r²SCAN+rVV10 gives hexagonal ordered W0.5Mo0.5Te2 (space group P-6m2) a formation energy of -0.2 eV per atom. r2SCAN meta-GGA predicts that Cu2NiO4 (space group C2/m) has a bulk modulus of 115 GPa. HSE06+D3 gives monoclinic PbSnS2 (space group P2_1/c) a calculated band gap of 1.4 eV. In experiments on PbSnS2 (Pnma), the optical gap is 1.05 eV. r2SCAN meta-GGA gives trigonal Mg5Zn3Ta4O18 (space group P3) a shear modulus of 74 GPa and a Young's modulus of 192 GPa. r²SCAN+rVV10 gives a (010)-oriented surface of orthorhombic YB3O6 (space group Cccm) an ionization potential of 7.4 eV. HSE06+D3 gives orthorhombic Li2SiTeS2 (space group Cmc2_1) a net magnetic moment of 0.0 μB per atom. GGA-PBEsol gives the (10-10) surface of La3Mg3Ni2Al (space group P-62m) (no spin) a surface energy of 1.0 J/m². r²SCAN+rVV10 gives LiVO3·H2O (space group P1) a formation energy of -2.0 eV per atom. r²SCAN+rVV10 gives rhombohedral CsInB2N2 (space group R-3m) a density of 3.47 g/cm³, an energy above competing phases of 36 meV/atom, a cohesive energy of 5.26 eV/atom and a states at Fermi level of 0.23 per eV per atom. r2SCAN meta-GGA predicts that orthorhombic Ti2TaC3 (space group Cmmm) has a net magnetic moment of 0.0 μB per atom. r2SCAN meta-GGA predicts that hexagonal Pt4Si7 (space group P6_3/mmc) has a density of 9.25 g/cm³, an energy above competing phases of 22 meV/atom, a cohesive energy of 5.52 eV/atom and a states at Fermi level of 0.16 per eV per atom. GGA-PBEsol predicts that rhombohedral Sc2Zr10Ga4C7Br (space group R-3m) has a share of the equilibrium shape on its main form of face of 68 %, an elongation of the equilibrium shape of 1, a sphericity of the equilibrium shape of 0.64 and a formation energy of a 5 nm particle of -0.712 eV per atom.